Computed values

bare Ru(0001) versus methylated amorphous SiO2 (a model of SiOCH), with 2.8 Si-CH3 and 1.4 OH per nm², initial uptake of (2,4-dimethylpentadienyl)(ethylcyclopentadienyl)ruthenium with no inhibitor, precursor at 10 Pa by transition-state theory on r²SCAN+rVV10 (no better than guessing on published processes) (remark: this method missed its lab check on sticking probabilities; first steps on ideal surfaces, not a film's selectivity; one patch of a glass that a learned potential made; the limits are for a further step that takes 1 s or no time; the slab may have a lower form; this approach missed its lab check on selectivity; uptake on Ru(0001) may be too high; uptake on SiOCH may be too low) => lower limit of log10 of the uptake rate on Ru(0001) over that on SiOCH (150 °C) 11.2, upper limit of log10 of the uptake rate on Ru(0001) over that on SiOCH (150 °C) 12.7